With HISS, we obtain for one F atom replacing one O atom in amorphous In-Zn oxide (In:Zn atomic ratio 1:2) (O site, original bond lengths 1.99 Å (Zn) and 2.17, 2.19, 2.35 Å (In)) (remark: a learned potential made the glass; not checked against measurements; one site in one model) a Fermi level, counted upwards from the conduction band minimum, at which the ion takes two electrons and parts into a neutral O vacancy and a distant ion (charge +1) of 1.04 eV. Calculations on one Cl atom replacing one O atom in amorphous In-Ga-Zn oxide (In:Ga:Zn atomic ratio 5:1:3) (oxygen position formerly bound to gallium (1.79 Å), zinc (1.88 Å) and indium (2.10 Å)) with DD-PBE0 (remark: a learned potential made the glass; not checked against measurements; one site in one model) yield a Fermi level, counted upwards from the conduction band minimum, at which the ion takes two electrons and parts into a neutral O vacancy and a distant ion (charge +1) of -0.24 eV.